Computed values

When Bi2O2Se [Fmmm] is calculated with GGA-PBEsol, the bulk modulus K is 87 GPa. We ran MACE-MPA-0+D3(BJ) (machine-learned potential) on W2MoS3Se3 [Cm] and found that its bulk modulus K is 66 GPa. We ran PET-OMAD-S (machine-learned potential) on ordered Hf0.25Zr0.75N [P-3m1] and found that its bulk modulus K is 230 GPa. When Cd4MgSTe4 [Cm] is calculated with MACE-MPA-0 (machine-learned potential), the bulk modulus K is 37 GPa. We ran PET-OMAD-S (machine-learned potential) on MgCd5SSe2Te3 [Cm] and found that its bulk modulus K is 45 GPa. When Sc4InN5 [I4/mmm] is calculated with PET-OMat-S (machine-learned potential), the bulk modulus K is 184 GPa. We ran GGA-PBEsol on BrCl2CsSr [P4mm] and found that its bulk modulus K is 19 GPa. When ordered ThSi0.5Ge0.5 [Pmc21] is calculated with GGA-PBEsol, the bulk modulus K is 99 GPa.